MnS (manganese(II) sulfide) (space group P6$_{3}$/mmc, No. 194), (20$\bar{2}$1) face by r2SCAN -> surface energy 0.72 J/m2